{"compound": "iridarsenite (IrAs2)", "space_group": "P21/c", "method": "DFT (PBE)", "computed smallest direct gap [eV]": 0.89}
{"compound": "SrPt", "space_group": "Fm-3m", "method": "HSE06 hybrid DFT", "computed smallest direct gap [eV]": 0.41}
{"compound": "Ac2SnI2 (actinium tin iodide)", "space_group": "R-3m, rhombohedral", "method": "HSE06 hybrid DFT", "computed smallest direct gap [eV]": 0.82}
{"compound": "BaMg2Bi2", "space_group": "P-3m1", "method": "HSEsol", "computed smallest direct gap [eV]": 1.14, "computed band gap with SOC [eV]": 0.50, "density [g/cm^3]": 6.03, "decomposition energy ΔEd (compound minus competing phases) [meV per atom]": -97, "measured": "density = 5.95 g/cm³ (Al2CaSi2 type, X-ray density)"}